Computed values

At the PBE+D3 level, NaBiSe2 in Imma shows a ΔH_f of -0.71 eV/atom.
According to DFT-PBE, ScInGa2O6 in R3 has a ΔH_f of -2.15 eV/atom.
According to PBE+rVV10L, Ru3Ge in Pm-3m (remark: doubtful: it includes the strain energy of another functional's geometry) has a ΔH_f of 0.24 eV/atom.
At the DFT-PBEsol level, BiScO3 in P3m1 shows a ΔH_f of -2.29 eV/atom.
According to DFT (LDA), zincblende SnS has a ΔH_f of -0.11 eV/atom. Measurements on SnS (Pnma) find a formation enthalpy of -100 kJ/mol, or -0.518 eV/atom (298 K).
According to RPBE, Fe4TeSeO12 in Cmmm (remark: doubtful: it includes the strain energy of another functional's geometry) has a ΔH_f of -0.79 eV/atom.
At the PBE+D3(BJ) level, InTaS2Se2 in Pm shows a ΔH_f of -0.66 eV/atom.
At the DFT-PBE level, NdCoGa4 in Cmcm shows a ΔH_f of -0.50 eV/atom.